isolated neutral P–S atom pair, lowest-energy electronic solution found, vs. two non-interacting atoms; scalar-relativistic Hartree-Fock (remark: not checked against measurements); two-body interaction energy at 1.5 Å separation 3.172 eV; two-body interaction energy at 1.6 Å separation 0.392 eV; two-body interaction energy at 1.8 Å separation -1.726 eV
bare W(110) slab, reaction MoO2Cl2 → MoO2Cl2* (between the inhibitors) at a full inhibitor layer of butylphosphonic acid (bound by BuPO3H2 → PC4H10O3* + ½ H2; 5.4 per nm²), less one molecule per cell,, 1.48 nm² supercell, gas pressure 10 Pa; transition-state theory on r2SCAN+rVV10 (remark: not checked against measurements; from a constrained structure, not a true saddle; the adsorbed precursor is ionized, so this holds only at about one per cell; the inhibitors move aside, over an unknown barrier; the reference layer relaxed to a lower form; the top may be a constrained point on the way into the layer; with estimated vibrations); log₁₀ of the net reaction rate per surface site (s⁻¹) at 250 °C, side reactions ignored 4.2; log₁₀ of the net reaction rate per surface site (s⁻¹) at 400 °C, side reactions ignored 4.0; log₁₀ of the net reaction rate per surface site (s⁻¹) at 550 °C, side reactions ignored 3.6
clean Si(001)-2x1 with its in-plane lattice constant changed by +1.5%, reaction Ge (adatom) + Si (top layer) → Ge (top layer) + Si (adatom) (an adatom's exchange into the top layer), surface cell area 2.44 nm²; transition-state theory on RPBE//r2SCAN+rVV10 (remark: not checked against measurements; a bare dimer is flat rather than buckled in some state; a spin crossing wasn't calculated; its electronic state is in doubt; on this stretched face a flat dimer may be lower); base-10 logarithm of the rate constant (s⁻¹) at 400 °C, with an intermediate as the initial state 4.2; base-10 logarithm of the rate constant (s⁻¹) at 600 °C, with an intermediate as the initial state 6.3; base-10 logarithm of the rate constant (s⁻¹) at 800 °C, with an intermediate as the initial state 7.5; base-10 logarithm of the rate constant (s⁻¹) at 1000 °C, with an intermediate as the initial state 8.4
reaction RuCp2* → Ru(cyclo[CCHCHCHCH])(Cp)* + H* on Ru(0001) precovered with 1.9 (Cp) per nm², 1.59 nm² surface supercell; optB88-vdW//rev-vdW-DF2 (remark: the same calculation in rev-vdW-DF2 missed its lab check on clean surfaces' barriers; any barrier to entering the layer is left out); apparent activation energy relative to the gas-phase reactant -0.64 eV
substrate-free HfO2 film 8 cation layers thick, cut parallel to the (110) plane of the monoclinic P21/c crystal, surface peroxide formed by adding 1 O to each face of the 38 Å² cell; r2SCAN+rVV10 (remark: not checked against measurements); cation-plane spacing d(1–2), numbered from the outermost plane, mean of top and bottom 1.231 angstrom; cation-plane spacing d(2–3), numbered from the outermost plane, mean of top and bottom 2.252 angstrom; cation-plane spacing d(3–4), numbered from the outermost plane, mean of top and bottom 1.441 angstrom; cation-plane spacing d(4–5), numbered from the outermost plane, mean of top and bottom 2.153 angstrom
CH2(a) → CH(a) + H(a) on the Ir(111) surface with a preadsorbed carbon density of 3.9 atoms/nm², 1.03 nm² surface supercell; harmonic transition-state theory on optB88-vdW//rev-vdW-DF2 (remark: the same calculation in rev-vdW-DF2 missed its lab check on clean surfaces' barriers; the layer rearranges into a lower form than its reference; the search may have missed a lower arrangement of the layer); base-10 logarithm of the per-site reverse rate constant in s⁻¹ at 300 °C and unit coverages 8.4
initially bare bixbyite In2O3(111) surface at an adsorbed HF coverage of 1.7 nm⁻², surface unit cell of 1.78 nm²; r2SCAN+rVV10 (remark: from a provisional projection); average ICOHP of the H-O bonds for added H coordinated to 1 O -9.33 eV; mean ICOBI per H–O bond, added H with 1 O neighbours 0.83
gaseous CrBr, name: chromium monobromide; binary-encounter-Bethe (BEB) theory on Hartree-Fock orbitals with an ωB97M-V threshold (remark: not checked against measurements; Hartree-Fock's electronic state may differ from DFT's); Maxwellian electron-impact ionization rate coefficient at Te = 2 eV 5.2e-16 m³/s; Maxwellian electron-impact ionization rate coefficient at Te = 3 eV 3.4e-15 m³/s; Maxwellian electron-impact ionization rate coefficient at Te = 5 eV 1.8e-14 m³/s; Maxwellian electron-impact ionization rate coefficient at Te = 10 eV 7.4e-14 m³/s
Al3Ta(s) formation via Ta(CH3O)5(g) + 3 Al(CH3)3(g) → Al3Ta(s) + 5 CO(g) + 3 H2(g) + 9 CH4(g); RPBE//rev-vdW-DF2 (remark: this method missed its lab check, putting depositions too far uphill); reaction energy without zero-point or thermal corrections 2.78 eV; reaction Gibbs energy at 200 °C with all gaseous species at partial pressures of 1 bar -5.40 eV; reaction Gibbs energy at 300 °C with all gaseous species at partial pressures of 1 bar -6.88 eV; reaction Gibbs energy at 400 °C with all gaseous species at partial pressures of 1 bar -8.33 eV
gas-phase reaction Al(N(CH3)2)2Br → AlH(N(CH3)2)Br + CH3NCH2; RPBE//PBE0-D3(BJ) (remark: the same calculation in ωB97M-V missed its lab check on main-group barriers); ΔH‡ at 298 K for one step 152.1 kJ mol⁻¹
reaction HBr + In(OH)2(SbH2)(H2O) → InBr(OH)2(H2O) + SbH3 in aqueous solution, undissociated solutes at 1 mol L⁻¹ in pure water, no explicit solvent molecules; LC-ωPBE-D3(BJ)/SMD//B3LYP-D4 (remark: checked against only a few measurements); reaction Gibbs energy ΔrG at 25 °C -51.9 kJ mol⁻¹
4H-SiC, substitutional W impurity at the Si site (WSi), lowest-energy configuration for each charge state; HSE06 (remark: not checked against measurements); ΔEf (q = +1, EF = E_VBM) at a hydrostatic volume change ΔV/V0 = -1.5% 141 meV; ΔEf (q = +1, EF = E_VBM) at a hydrostatic volume change ΔV/V0 = +1.5% -136 meV; change in defect formation energy at -2% biaxial strain in the (001) plane for charge state +1, with the Fermi level at the VBM 491 meV; change in defect formation energy at +2% biaxial strain in the (001) plane for charge state +1, with the Fermi level at the VBM -327 meV; E_form(ε = -1%) − E_form(ε = 0), uniaxial σ ∥ [100], q = +1, EF = EV, lowest-energy orientation 128 meV; E_form(ε = +1%) − E_form(ε = 0), uniaxial σ ∥ [100], q = +1, EF = EV, lowest-energy orientation -63 meV
gaseous Ru(PF3)5, 10 Pa in 100 Pa of N2; unimolecular rate theory on CCSD(T)//PBE0-D3(BJ) (remark: the same calculation in ωB97M-V missed its lab check on main-group rates); log10(k_max / s⁻¹) for total one-step unimolecular decomposition at 100 °C, with k_max an upper bound -5.6; log10(k_max / s⁻¹) for total one-step unimolecular decomposition at 200 °C, with k_max an upper bound -0.3; log10(k_max / s⁻¹) for total one-step unimolecular decomposition at 300 °C, with k_max an upper bound 3.2; log10(k_max / s⁻¹) for total one-step unimolecular decomposition at 400 °C, with k_max an upper bound 5.6; temperature for an upper-limit total one-step unimolecular decomposition rate of 0.01 s⁻¹ 160 °C
β-Ga2O3, pair made of the O vacancy and interstitial H (V_O–H_i), 4-coordinate O site, mean O–Ga bond length 2.01 Å, spin-only moments 0 μB (charge +3) and 1 μB (charge +2), charge +2 in a higher-lying local minimum; HISS (remark: one charge is never the lowest (negative U); the pair isn't bound at some charges; this method missed its lab check); (3+/2+) thermodynamic transition level above the valence band edge 4.38 eV; (3+/2+) thermodynamic transition level below the conduction band edge 1.01 eV
gaseous [RhCl(PF3)2]2; PBE0-D3(BJ); molecular dipole 0.01 D; energy of the highest occupied molecular orbital -7.36 eV; calculated frontier orbital energy gap 4.80 eV; zero point energy 126.1 kJ mol⁻¹; standard entropy S° at 298 K 727 J/(mol K); calculated harmonic wavenumber of the strongest IR absorption band 931 cm⁻¹
oxygen vacancy near the a-SiO2/a-InGaZnO4 interface, 3.3 Å from interface 1 in a-InGaZnO4, coordinated by 1 Ga, 1 In and 2 Zn; HSE06 (remark: one site in one model; one charge is only metastable; the glass itself may hold the carrier; includes a wider rearrangement of the stack; not converged with the cell's size; a lower structure may be missing; this method missed its lab check); (+2/+1) charge transition level above the VBM of amorphous InGaZnO4 3.10 eV; E_CBM(a-InGaZnO4) − ε(+2/+1) -0.47 eV; (+2/+1) charge transition level above the VBM of amorphous SiO2 3.47 eV; E_CBM(a-SiO2) − ε(+2/+1) 4.01 eV; (+2/0) charge transition level above the VBM of amorphous InGaZnO4 2.88 eV; E_CBM(a-InGaZnO4) − ε(+2/0) -0.26 eV
(101)-oriented α-cristobalite SiO2 with a single-silanol surface concentration of 4.9 × 10¹⁴ cm⁻², C atom (in a molecule with no bond to the surface; bonded to 3 H and C) of intact adsorbed BuNH2, 0.61 nm⁻² coverage; HSE06 ΔSCF on r2SCAN+rVV10 geometries (remark: its lab check passed, but had no case like this); C 1s XPS binding energy referred to the vacuum level of the surface before adsorption and calibrated to a single measured peak 290.26 eV
gaseous TiH2F2, name: difluorodihydridotitanium; ωB97M-V without VV10//ωB97X-D3(BJ) (remark: not checked against measurements); average static electronic dipole polarizability 5.83 Å3
2×1-reconstructed Ge(100) with both atoms of each dimer terminated by one H apiece, BCl3 adsorbed, 1.28 nm² surface unit cell; ωB97M-V//r2SCAN+rVV10 (remark: not checked against measurements); energy change on adsorption of the intact molecule (negative if bound) -0.24 eV
gaseous AlF(NH2)⁺, singlet, cation of: amidofluoroaluminium; ωB97X-D3(BJ); Al Hirshfeld charge 1.20 e; F Hirshfeld charge -0.21 e; q_Hirshfeld(NH2 ligand) 0.02 e
Cl-terminated Si(001)-(2×1) with rebonded SB steps, reaction SiH3(g) + Cl* → SiH3Cl(g) (abstraction by a radical) at a surface Si atom that is rebonded to a step, surface cell area 4.73 nm²; RPBE//r2SCAN+rVV10 (remark: not checked against measurements); E_rxn (separated products vs. separated reactants) -0.66 eV; reaction energy from separated reactants to adsorbed products, before desorption -0.46 eV; energy required to desorb the gaseous product -0.20 eV
reaction between surface-bound NH and O that leaves OH and N adsorbed on an IrSi(011) surface terminated by silicon (axis lengths b < a < c); RPBE//rev-vdW-DF2; reaction barrier referenced to the separately adsorbed reactants 0.13 eV
germanium (space group Fd-3m) substitutionally doped with boron to 8.1×10²⁰ atoms/cm³ (1.85 atomic percent), neutral dopants arranged periodically, fixed undoped r2SCAN cell, without spin-orbit interaction, Ec evaluated at L; HSE06 on r2SCAN geometries (remark: not checked against measurements); doping-induced valence band edge shift (aligned at the host cores) 0.089 eV; band-unfolding weight of the VBM state 99 %; atom-projected weight of B at the valence band edge EV 1.4 %; doping-induced conduction band edge shift (aligned at the host cores) 0.027 eV; spectral weight retained by the conduction band edge 99 %; B contribution to the conduction band minimum 1.5 %
bare Mo(110), bis(ethylbenzene)molybdenum adsorbed on a full inhibitor layer of acetic acid (bound by AcOH → C2H3O* + O* + ½ H2; 3.9 per nm²), less one molecule per cell,, 1.54 nm² cell; transition-state theory on optB88-vdW//r2SCAN+rVV10 (remark: not checked against measurements; the adsorbed precursor is ionized, so this holds only at about one per cell; with estimated vibrations); kB T² d ln k_des/dT for molecular desorption at 250 °C 1.75 eV; log10(k_des/s⁻¹) for molecular desorption at 150 °C -2.4; log10(k_des/s⁻¹) for molecular desorption at 250 °C 1.6; log10(k_des/s⁻¹) for molecular desorption at 350 °C 4.3
zinc-blende InP [F-43m], Ti on In's site, in its lowest form at each charge; r2SCAN; V_rel (q = 0) -6.0 Å3; minimum dE_f/dε over defect orientations for biaxial tensile strain in the (001) plane, charge state 0 15 meV/%; maximum dE_f/dε over defect orientations for biaxial tensile strain in the (001) plane, charge state 0 39 meV/%; lowest slope of formation energy vs. tensile strain among defect orientations, uniaxial stress along [110], charge 0 8 meV/%; rate of change of the formation energy with uniaxial-stress tensile strain along [110], q = 0, highest value over orientations 20 meV/%
P21/c monoclinic phase of ZrO2 with Mn dopants at 3.12% of cation sites and charge-neutralizing O vacancies at 1.56% of sites, stress-free, Zr31MnO63 SQS supercell, one configuration; HSE06 (remark: not checked against measurements); calculated bandgap energy (counting any defect levels) 3.51 eV
the aqueous cleavage of the Ge-Ge bond of Ge(GeH3)(SiH3)(OH)-GeH3 (a cluster model of SiGe) by water, 3 further explicit waters, in pure water, direct path with no adduct; PBE0-D3(BJ)/SMD//B3LYP-D4 (remark: this method missed its lab check; ωB97M-V's barriers for Ge and SiGe are far above those from measured etch rates); activation free energy at 25 °C (largest rise from the reactants or any earlier minimum) 143.1 kJ mol⁻¹; log10 of the Eyring rate constant per bond (s⁻¹) in pure water at 25 °C -12.3
non-crystalline Ga-Zn oxide of metal composition Ga:Zn = 5:1, Ga atom (bonded to 5 O; 3.53 Å from the defect) at an O vacancy holding one H (charge +1; as H on metal; the missing O was bonded to 3 Ga; nearest metals Ga at 2.0 Å, Ga at 2.4 Å, Ga at 2.5 Å, Ga at 3.1 Å and Zn at 3.5 Å); HSE06 on r2SCAN geometries (remark: such values missed their lab check; a learned potential made the glass; the sign means little, as η is near 1); gallium-71 quadrupolar coupling C_Q 9.2 MHz
the (11-24) twin boundary in WC-type WC; RPBE (remark: not checked against measurements; a lower structure may exist); grain boundary energy 3.445 J m⁻²
AlN(10-10), with one OH on each top Al and one H on each top N, Si atom (in C3H9Si; bonded to 3 C, and to O of the surface) of the adsorbed product of the step O-H* + SiMe3(NMe2) → O-SiMe3* + HNMe2, coverage 1.08 per nm²; PBEsol ΔSCF on r2SCAN+rVV10 geometries (remark: its lab check passed, but had no case like this; the surface is metastable, as it has a lower form; the product may have lower forms); Si 2p3/2 XPS binding energy referred to the vacuum level of the surface before adsorption and calibrated to a single measured peak 105.39 eV
β-Si3N4, substitutional S impurity at the N site (SN), N site, CN = 3 (Si), d_avg = 1.73 Å, M = 0 μB (q = +1), 1 μB (q = 0); HISS (remark: one charge is never the lowest (negative U); such values missed their lab check); E_rel (q = +1, from the q = 0 geometry) 2.87 eV
Si-terminated HfSi(210) (lattice constants b < c < a) with adsorbed C2H2; r2SCAN+rVV10//rev-vdW-DF2 (remark: the same calculation in rev-vdW-DF2 missed its lab check on binding energies); harmonic Gibbs free energy of adsorption at 10 Pa and 200 °C -1.30 eV; harmonic Gibbs free energy of adsorption at 10 Pa and 300 °C -1.04 eV; harmonic Gibbs free energy of adsorption at 10 Pa and 400 °C -0.78 eV